First-principles data

Task: estimate the r²SCAN result for a Ga atom (bonded to 4 O; 3.53 Å from the defect) at an O vacancy holding one H (charge +1; as H on metal; the missing O was bonded to 1 In, 2 Ga and 1 Zn; nearest metals Ga at 1.9 Å, Ga at 2.2 Å, In at 2.3 Å, Zn at 2.5 Å and Ga at 3.0 Å) in amorphous InGaZnO4 of low density (4.75 g/cm³) (remark: such values missed their lab check; a learned potential made the glass).
Answer: ⁷¹Ga quadrupolar coupling constant C_Q 10.2 MHz and quadrupolar asymmetry parameter η_Q 0.56